Simulation summary

CsRb2PaO4 in C2/m, No. 12 / r²SCAN / mean Bader basin volume V_Bader of Cs 32.5 Å3 / mean Bader basin volume V_Bader of Rb 26.7 Å3 / mean Bader basin volume V_Bader of Pa 16.8 Å3 / mean Bader basin volume V_Bader of O 16.9 Å3
Ba2VN3 in Cmcm, No. 63 / r²SCAN / mean Bader basin volume V_Bader of Ba 26.1 Å3 / mean Bader basin volume V_Bader of V 8.1 Å3 / mean Bader basin volume V_Bader of N 18.0 Å3
Sc3PdZn2 in P-3m1, No. 164 / r²SCAN / mean Bader basin volume V_Bader of Sc 11.8 Å3 / mean Bader basin volume V_Bader of Pd 28.0 Å3 / mean Bader basin volume V_Bader of Zn 23.1 Å3
CaCu4Si2 in I4/mcm, No. 140 / r²SCAN / mean Bader basin volume V_Bader of Ca 13.6 Å3 / mean Bader basin volume V_Bader of Cu 13.3 Å3 / mean Bader basin volume V_Bader of Si 17.7 Å3
Sr2RuSbO6 in P21/c, No. 14 / r²SCAN / mean Bader basin volume V_Bader of Sr 15.5 Å3 / mean Bader basin volume V_Bader of Ru 12.0 Å3 / mean Bader basin volume V_Bader of Sb 8.9 Å3 / mean Bader basin volume V_Bader of O 12.5 Å3
beta-NbO(PO4) in Pnma, No. 62 / r²SCAN / mean Bader basin volume V_Bader of Nb 8.9 Å3 / mean Bader basin volume V_Bader of P 2.8 Å3 / mean Bader basin volume V_Bader of O 16.5 Å3
AgGa6Al3 in Cmc21, No. 36 / r²SCAN / mean Bader basin volume V_Bader of Ag 22.7 Å3 / mean Bader basin volume V_Bader of Ga 21.0 Å3 / mean Bader basin volume V_Bader of Al 13.2 Å3
WRh2Pt in I4/mmm, No. 139 / r²SCAN / mean Bader basin volume V_Bader of W 13.1 Å3 / mean Bader basin volume V_Bader of Rh 14.2 Å3 / mean Bader basin volume V_Bader of Pt 16.4 Å3
FeCoPd3 in P21/m, No. 11 / r²SCAN / mean Bader basin volume V_Bader of Fe 10.7 Å3 / mean Bader basin volume V_Bader of Co 11.2 Å3 / mean Bader basin volume V_Bader of Pd 15.6 Å3
TlBrF in Pm, No. 6 / r²SCAN+rVV10 / mean Bader basin volume V_Bader of Tl 23.8 Å3 / mean Bader basin volume V_Bader of Br 34.0 Å3 / mean Bader basin volume V_Bader of F 15.4 Å3
C11H10O4 in P-1, No. 2 / r²SCAN+rVV10 / mean Bader basin volume V_Bader of C 9.3 Å3 / mean Bader basin volume V_Bader of H 6.2 Å3 / mean Bader basin volume V_Bader of O 16.5 Å3
TlVW2O8 in P-3m1, No. 164 / r²SCAN+U / mean Bader basin volume V_Bader of Tl 28.4 Å3 / mean Bader basin volume V_Bader of V 7.8 Å3 / mean Bader basin volume V_Bader of W 12.0 Å3 / mean Bader basin volume V_Bader of O 17.6 Å3
Ba3Sr4Ag2 in C2/m, No. 12 / r²SCAN / mean Bader basin volume V_Bader of Ba 58.7 Å3 / mean Bader basin volume V_Bader of Sr 46.4 Å3 / mean Bader basin volume V_Bader of Ag 45.8 Å3
ScFeSi in Pnma, No. 62 / r²SCAN / mean Bader basin volume V_Bader of Sc 10.8 Å3 / mean Bader basin volume V_Bader of Fe 14.8 Å3 / mean Bader basin volume V_Bader of Si 20.5 Å3
KCr(C2O4)2·2H2O in C2/m / r²SCAN+U / mean Bader basin volume V_Bader of K 21.2 Å3 / mean Bader basin volume V_Bader of Cr 7.8 Å3 / mean Bader basin volume V_Bader of H 1.5 Å3 / mean Bader basin volume V_Bader of C 5.4 Å3 / mean Bader basin volume V_Bader of O 16.7 Å3
Tl2NpCl6 in P21/c, No. 14 / r²SCAN+U / mean Bader basin volume V_Bader of Tl 32.3 Å3 / mean Bader basin volume V_Bader of Np 18.1 Å3 / mean Bader basin volume V_Bader of Cl 33.8 Å3
CaCo in R-3m, No. 166 / r²SCAN+rVV10 / mean Bader basin volume V_Bader of Ca 24.7 Å3 / mean Bader basin volume V_Bader of Co 24.8 Å3
ScRe2O6 in P21/c, No. 14 / r²SCAN / mean Bader basin volume V_Bader of Sc 8.6 Å3 / mean Bader basin volume V_Bader of Re 10.2 Å3 / mean Bader basin volume V_Bader of O 11.9 Å3
LaTa3O9 in C2/m / r²SCAN / mean Bader basin volume V_Bader of La 17.0 Å3 / mean Bader basin volume V_Bader of Ta 9.1 Å3 / mean Bader basin volume V_Bader of O 14.8 Å3
ReOBr4 in I4/m, No. 87 / r²SCAN+rVV10 / mean Bader basin volume V_Bader of Re 12.3 Å3 / mean Bader basin volume V_Bader of O 12.1 Å3 / mean Bader basin volume V_Bader of Br 32.2 Å3
BaAu2Sn2 in I4/mmm / r²SCAN / mean Bader basin volume V_Bader of Ba 27.7 Å3 / mean Bader basin volume V_Bader of Au 27.5 Å3 / mean Bader basin volume V_Bader of Sn 25.7 Å3
HfRhP in Pnma, No. 62 / r²SCAN / mean Bader basin volume V_Bader of Hf 12.6 Å3 / mean Bader basin volume V_Bader of Rh 16.2 Å3 / mean Bader basin volume V_Bader of P 16.0 Å3
LaZrCu in Cmcm / r²SCAN / mean Bader basin volume V_Bader of La 24.5 Å3 / mean Bader basin volume V_Bader of Zr 22.4 Å3 / mean Bader basin volume V_Bader of Cu 24.1 Å3
La3Cu4Au2 in C2/m / r²SCAN / mean Bader basin volume V_Bader of La 22.3 Å3 / mean Bader basin volume V_Bader of Cu 18.9 Å3 / mean Bader basin volume V_Bader of Au 27.4 Å3
ZrTiZn4 in Pmmm, No. 47 / r²SCAN / mean Bader basin volume V_Bader of Zr 15.4 Å3 / mean Bader basin volume V_Bader of Ti 12.3 Å3 / mean Bader basin volume V_Bader of Zn 17.1 Å3
W2Ir3Ga in P4/mmm, No. 123 / r²SCAN / mean Bader basin volume V_Bader of W 13.0 Å3 / mean Bader basin volume V_Bader of Ir 17.0 Å3 / mean Bader basin volume V_Bader of Ga 10.1 Å3
Sr2Pd4Si3 in Cmce, No. 64 / r²SCAN / mean Bader basin volume V_Bader of Sr 17.0 Å3 / mean Bader basin volume V_Bader of Pd 20.2 Å3 / mean Bader basin volume V_Bader of Si 16.7 Å3
Sc6Ir7Al16 in Fm-3m, No. 225 / r²SCAN / mean Bader basin volume V_Bader of Sc 12.8 Å3 / mean Bader basin volume V_Bader of Ir 38.4 Å3 / mean Bader basin volume V_Bader of Al 7.5 Å3
CaAgAuSi2 in I-4m2 / r²SCAN / mean Bader basin volume V_Bader of Ca 13.8 Å3 / mean Bader basin volume V_Bader of Ag 19.5 Å3 / mean Bader basin volume V_Bader of Au 24.1 Å3 / mean Bader basin volume V_Bader of Si 18.5 Å3
Ba2(O2)F6 in P-1 / r²SCAN / mean Bader basin volume V_Bader of Ba 24.4 Å3 / mean Bader basin volume V_Bader of O 12.5 Å3 / mean Bader basin volume V_Bader of F 15.9 Å3
Tm2Pd2In in P4/mbm, No. 127 / r²SCAN / mean Bader basin volume V_Bader of Tm 15.5 Å3 / mean Bader basin volume V_Bader of Pd 23.8 Å3 / mean Bader basin volume V_Bader of In 26.3 Å3
Rb2Au3 in Immm, No. 71 / r²SCAN / mean Bader basin volume V_Bader of Rb 27.2 Å3 / mean Bader basin volume V_Bader of Au 30.4 Å3